r2SCAN+rVV10 run on V₃S(110) on Ru(0001) finished: ideal work of separation (W_sep) = 4.10 J m⁻², shortest nearest-neighbor distance across the interface = 2.43 Å, work function of V₃S minus that of Ru = -1.64 eV
r2SCAN+rVV10 run on Pd₂₀Te₇(10-11) on Ti₂AlC(0001) finished: ideal work of separation (W_sep) = 4.40 J m⁻², shortest nearest-neighbor distance across the interface = 2.55 Å, work function of Pd₂₀Te₇ minus that of Ti₂AlC = 0.14 eV
r2SCAN meta-GGA run on Y₅Sn₃ deposited on diamond(110) finished: energy per unit interface area = 3.66 J m⁻²
HSE06 hybrid DFT run on Pd(001)/GaAs(001) interface with C on the As site, at a coverage of 1.56 × 10¹⁴ atoms cm⁻² (remark: a coarse k-mesh; an idealized interface; the same calculation in r2SCAN failed its lab check on Si and Ge) finished: ΔΦBn (doped − undoped) = 0.19 eV
r2SCAN+rVV10 with HSE06 band edges run on Fdd2 PdF4(110) on P21/m V2O5(001) finished: valence-band offset (PdF₄ minus V₂O₅) = -1.05 eV, conduction-band offset (PdF₄ minus V₂O₅) = -0.93 eV
r2SCAN+rVV10 run on BaMoO₄(112) on Ge₄As₂Te₇(0001) finished: ideal work of separation (W_sep) = 0.41 J m⁻², shortest nearest-neighbor distance across the interface = 2.82 Å, interfacial dipole energy = -0.07 eV
r2SCAN+rVV10 run on LaSb(100) on MgWO₄(11-1) (remark: this method failed a lab check: work of separation) finished: ideal work of separation (W_sep) = 0.72 J m⁻²
r2SCAN meta-GGA run on Zr₂Ga deposited on Si(001) finished: energy per unit interface area = -0.34 J m⁻²
r2SCAN+rVV10 run on ML MoSe₂ in contact with Fe(100) finished: ideal work of separation (unrelaxed) = 1.124 J m⁻², interlayer spacing at the contact = 2.438 Å, contact work function = 3.839 eV, ΔE_vac on adding the sheet = 0.482 eV
r2SCAN meta-GGA run on ScSi on Si(110), with segregated B finished: energy per unit interface area = 1.03 J m⁻²
r2SCAN+rVV10 with HSE06 band edges run on HfN(100) deposited on RuSi(100) (remark: this method failed a lab check: a barrier's change between two metals on one substrate) finished: n-type Schottky barrier height = 0.42 eV, p-type Schottky barrier height = 0.27 eV
r2SCAN meta-GGA run on film of a-CaHfO₃ on GaN (remark: a learned potential made the glass) finished: insulator density = 5.965 g/cm3, gate dielectric optical permittivity ε_opt = 3.475